Calculated properties

VN (P-6m2), dissolved Ni, rich limits set by the pure elements or spontaneous vacancies, ignoring other compounds
functional: PBEsol on r²SCAN geometries
remark: the same calculation in r2SCAN missed its lab check
activation energy for V-vacancy-mediated diffusion at equilibrium under V-rich conditions, referenced to the most stable site: 6.82 eV
equilibrium activation energy for diffusion by the V vacancy mechanism, relative to its most stable site (N-rich limit): 4.06 eV